Computed values

Task: estimate the DFT-PBEsol result for Al<sub>2</sub>BN<sub>3</sub> [Cmc2<sub>1</sub>].
Answer: formation energy -1.32 eV per atom

Task: estimate the DFT-PBE result for PdSbSe [P2<sub>1</sub>3] (remark: doubtful: it includes the strain energy of another functional's geometry).
Answer: formation energy -0.34 eV per atom

Task: estimate the DFT-PBE result for Ga<sub>3</sub>As<sub>2</sub>Sb [P3m1] (remark: doubtful: it includes the strain energy of another functional's geometry).
Answer: formation energy -0.25 eV per atom

Q: What does r²SCAN+D3(BJ) give for an ultrathin sheet of Sb<sub>2</sub>Ge<sub>3</sub>O<sub>9</sub> [P6<sub>3</sub>/m] (1 layer)?
A: The formation energy is -1.57 eV per atom.

Task: estimate the DFT (LDA) result for TiMo<sub>3</sub>Te<sub>8</sub> (titanium molybdenum telluride) [Pm] (remark: doubtful: it includes the strain energy of another functional's geometry).
Answer: formation energy -0.30 eV per atom

Task: estimate the DFT-PBE result for K<sub>3</sub>S<sub>2</sub>O [P3].
Answer: formation energy -1.02 eV per atom

Q: What does DFT-PBEsol give for CsLiCl<sub>2</sub> (cesium lithium chloride) [P4/nmm]?
A: The formation energy is -1.95 eV per atom.

Q: What does r²SCAN+rVV10 give for MgZn4O5 [Cm] (remark: doubtful: it includes the strain energy of another functional's geometry)?
A: The formation energy is -1.94 eV per atom.